{"formula": "LiBaF3", "sg": "Pm-3m", "case": "+3% uniaxial strain along [001]", "xc": "GGA-PBEsol", "energy relative to the unstrained cell [meV/atom]": 3.367, "uniaxial stress, positive in tension [GPa]": 3.251}
{"formula": "alpha-BeSO4", "case": "+2.4% (001) biaxial strain, out-of-plane dimension fixed", "xc": "PET-MAD-S 1.6 (machine-learned potential)", "energy relative to the unstrained cell [meV/atom]": 2.645, "mean in-plane stress, positive in tension [GPa]": 1.454}
{"formula": "cuprite (Cu2O)", "case": "+0.5% (001) biaxial strain", "xc": "LDA", "energy relative to the unstrained cell [meV/atom]": 0.075, "mean in-plane stress, positive in tension [GPa]": 0.215}
{"formula": "cubic BAs", "case": "+2.4% (110) biaxial strain, out-of-plane dimension fixed", "xc": "GGA-PBEsol", "energy relative to the unstrained cell [meV/atom]": 17.15, "mean in-plane stress, positive in tension [GPa]": 8.056}
{"formula": "half-Heusler LiAlSi", "case": "+2% (110) biaxial strain, out-of-plane dimension fixed", "xc": "GGA-PBEsol", "energy relative to the unstrained cell [meV/atom]": 6.742, "mean in-plane stress, positive in tension [GPa]": 3.042}
{"formula": "zinc-blende ZnSe", "sg": "F-43m", "case": "+2% biaxial strain in the (110) plane", "xc": "Stillinger-Weber (force field)", "energy relative to the unstrained cell [meV/atom]": 6.039, "mean in-plane stress, positive in tension [GPa]": 2.137}
{"formula": "HfSiC2", "sg": "R3m, #160", "case": "+1.2% (0001) biaxial strain", "xc": "MACE-MPA-0 (machine-learned potential)", "energy relative to the unstrained cell [meV/atom]": 2.720, "mean in-plane stress, positive in tension [GPa]": 2.611}
{"formula": "rock-salt LaS", "sg": "Fm-3m", "case": "-2.4% biaxial strain in the (001) plane", "xc": "PET-OMat-S (machine-learned potential)", "energy relative to the unstrained cell [meV/atom]": 19.75, "mean in-plane stress, positive in tension [GPa]": -5.603}
{"formula": "β-cristobalite SiO2", "sg": "I-42d, #122", "case": "uniaxial [001] strain of -1%", "xc": "Vashishta (force field)", "energy relative to the unstrained cell [meV/atom]": 0.210, "uniaxial stress, positive in tension [GPa]": -0.459}
{"formula": "diamond-cubic Ge", "sg": "Fd-3m", "case": "-0.75% biaxial strain in the (001) plane", "xc": "Tersoff (force field)", "energy relative to the unstrained cell [meV/atom]": 1.244, "mean in-plane stress, positive in tension [GPa]": -1.185}
{"formula": "rock-salt PbSe", "sg": "Fm-3m", "case": "+4.5% uniaxial strain along [001]", "xc": "GFN1-xTB (tight binding)", "energy relative to the unstrained cell [meV/atom]": 40.44, "uniaxial stress, positive in tension [GPa]": 10.13}
{"formula": "Li2PdO2", "sg": "Immm, #71", "case": "uniaxial [010] strain of -2.25%", "xc": "MACE-MPA-0 (machine-learned potential)", "energy relative to the unstrained cell [meV/atom]": 2.026, "uniaxial stress, positive in tension [GPa]": -2.684}
{"formula": "AlBN2", "sg": "P-4m2", "case": "+3% biaxial strain in the (001) plane", "xc": "PET-MAD-S 1.6 (machine-learned potential)", "energy relative to the unstrained cell [meV/atom]": 21.64, "mean in-plane stress, positive in tension [GPa]": 13.70}
{"formula": "wurtzite InN", "sg": "P63mc", "case": "+1.2% biaxial strain in the (0001) plane", "xc": "PET-OMat-S (machine-learned potential)", "energy relative to the unstrained cell [meV/atom]": 3.132, "mean in-plane stress, positive in tension [GPa]": 2.614}
{"formula": "CaC2-type YC2", "case": "under +0.75% shear between [001] and [100]", "xc": "MACE-MPA-0 (machine-learned potential)", "energy relative to the unstrained cell [meV/atom]": 0.018, "shear stress [GPa]": 0.057}
{"formula": "2H-LiNbS2", "case": "uniaxial [0001] strain of -1.5%", "xc": "GGA-PBEsol", "energy relative to the unstrained cell [meV/atom]": 1.560, "uniaxial stress, positive in tension [GPa]": -1.926}
{"formula": "Cu", "sg": "Fm-3m", "case": "-1.6% biaxial strain in the (001) plane", "xc": "GFN1-xTB (tight binding)", "energy relative to the unstrained cell [meV/atom]": 0.965, "mean in-plane stress, positive in tension [GPa]": -0.940}
{"formula": "Al3BN2P2", "sg": "P-4m2, #115", "case": "uniaxial [001] strain of +2.4%", "xc": "MACE-MPA-0+D3(BJ) (machine-learned potential)", "energy relative to the unstrained cell [meV/atom]": 2.919, "uniaxial stress, positive in tension [GPa]": 3.201}
{"formula": "InP", "case": "uniaxial [001] strain of -1.5%", "xc": "CHGNet 0.3.0 (machine-learned potential)", "energy relative to the unstrained cell [meV/atom]": 0.425, "uniaxial stress, positive in tension [GPa]": -0.197}
{"formula": "InGaN2", "sg": "R-3m, #166", "case": "+3% axial strain along [0001] at fixed cross-section", "xc": "SevenNet-l3i5 (machine-learned potential)", "energy relative to the unstrained cell [meV/atom]": 10.99, "uniaxial stress, positive in tension [GPa]": 10.08}
{"formula": "2H-SiC", "sg": "P63mc", "case": "+1.6% biaxial strain in the (11-20) plane, other dimensions held", "xc": "MEAM (force field)", "energy relative to the unstrained cell [meV/atom]": 9.201, "mean in-plane stress, positive in tension [GPa]": 8.618}
{"formula": "A-La2O3", "case": "uniaxial [11-20] strain of -1%", "xc": "PET-MAD-S 1.6 (machine-learned potential)", "energy relative to the unstrained cell [meV/atom]": 0.333, "uniaxial stress, positive in tension [GPa]": -0.635}
{"formula": "α-GeTe", "sg": "R3m, #160", "case": "-3% (0001) biaxial strain, out-of-plane dimension fixed", "xc": "GGA-PBEsol", "energy relative to the unstrained cell [meV/atom]": 20.25, "mean in-plane stress, positive in tension [GPa]": -4.338}
{"formula": "rock salt MgS", "sg": "Fm-3m, #225", "case": "-1% (001) biaxial strain", "xc": "PET-OMat-S (machine-learned potential)", "energy relative to the unstrained cell [meV/atom]": 1.790, "mean in-plane stress, positive in tension [GPa]": -1.646}
{"formula": "GeSiC2", "sg": "R3m", "case": "+0.8% biaxial strain in the (0001) plane", "xc": "PET-MAD-S 1.6 (machine-learned potential)", "energy relative to the unstrained cell [meV/atom]": 2.020, "mean in-plane stress, positive in tension [GPa]": 3.495}
{"formula": "L12 YIn3", "case": "+1.5% (001) biaxial strain, out-of-plane dimension fixed", "xc": "PET-MAD-S 1.6 (machine-learned potential)", "energy relative to the unstrained cell [meV/atom]": 4.004, "mean in-plane stress, positive in tension [GPa]": 1.692}
{"formula": "δ-AuSn", "sg": "P63/mmc", "case": "+3% biaxial strain in the (11-20) plane", "xc": "r²SCAN", "remark": "doubtful", "energy relative to the unstrained cell [meV/atom]": 10.68}
{"formula": "BeTe", "sg": "F-43m", "case": "+1.6% biaxial strain in the (001) plane", "xc": "LAK", "energy relative to the unstrained cell [meV/atom]": 4.050, "mean in-plane stress, positive in tension [GPa]": 1.694}
{"formula": "Al2PAs", "sg": "P3m1, #156", "case": "+3.6% (0001) biaxial strain", "xc": "LDA", "energy relative to the unstrained cell [meV/atom]": 29.11, "mean in-plane stress, positive in tension [GPa]": 5.835}
{"formula": "MgHgS2", "sg": "P-4m2, #115", "case": "-1% (001) biaxial strain", "xc": "PET-OMat-S (machine-learned potential)", "energy relative to the unstrained cell [meV/atom]": 0.751, "mean in-plane stress, positive in tension [GPa]": -0.495}
{"formula": "GaSb", "case": "-1% (001) biaxial strain", "xc": "PBE+SOC", "energy relative to the unstrained cell [meV/atom]": 1.532, "mean in-plane stress, positive in tension [GPa]": -0.779}
{"formula": "omega-phase Ti", "case": "-1% (0001) biaxial strain", "xc": "MEAM (force field)", "energy relative to the unstrained cell [meV/atom]": 2.716, "mean in-plane stress, positive in tension [GPa]": -2.489}